With r2SCAN+rVV10, we obtain for the (110) surface of La2SbTe3 (P4/nmm) a γ_surf of 0.6 J m-2.

With PBEsol, we obtain for the (110) surface of ScNi2Al (Fm-3m) (no spin) a γ_surf of 1.7 J m-2.

Calculations on the (30-31) surface of MoHfP (P-62m, #189) with r2SCAN yield a γ_surf of 2.5 J m-2.

With r2SCAN, we obtain for the (001) surface of V8IrY7O32 (I-4, #82) a γ_surf of 0.5 J m-2.

With r2SCAN, we obtain for the (21-31) surface of IrLa6O12 (R-3, #148) a γ_surf of 0.8 J m-2.

Calculations on the (10-2) surface of Al2Fe3Si3 (P-1, #2) (without spin polarization) with r2SCAN yield a γ_surf of 2.1 J m-2.

Calculations on the (30-31) surface of TlLu3 (P63/mmc, #194) with r2SCAN yield a γ_surf of 1.1 J m-2.

Calculations on the (001) surface of Al3Ru4Ti (I4/mmm, #139) with RPBE yield a γ_surf of 2.4 J m-2.

With r2SCAN+rVV10, we obtain for the (0001) surface of IrCa (R-3m, #166) a γ_surf of 0.3 J m-2.

With r2SCAN+rVV10, we obtain for the (010) surface of Ga3IrY2 (Pmc21, #26) a γ_surf of 1.6 J m-2.

With r2SCAN+rVV10, we obtain for the (123) surface of VInO4 (I-4, #82) a γ_surf of 0.7 J m-2.

Calculations on the (114) surface of CuHfGe (I4/mmm, #139) with r2SCAN yield a γ_surf of 1.8 J m-2.

Calculations on the (130) surface of Hf4AlC2 (Cmcm) with PBEsol yield a γ_surf of 2.0 J m-2.

Calculations on the (01-18) surface of ScSbS3 (R3m, #160) with r2SCAN+D4 yield a γ_surf of 0.5 J m-2.

Calculations on the (40-1) surface of TaAlO4 (C2/m, #12) with r2SCAN yield a γ_surf of 1.0 J m-2.

With r2SCAN+rVV10, we obtain for the (021) surface of Ba3SiS5 (Pnma, #62) a γ_surf of 0.6 J m-2.